[DFT-r2SCAN] Li3AgBr3I (space group Cm): frequency of the lowest Γ-point optical mode (negative values denote imaginary frequencies) = 37.94 1/cm, average ε_∞ = 3.079, orientationally averaged refractive index in the long-wavelength limit = 1.755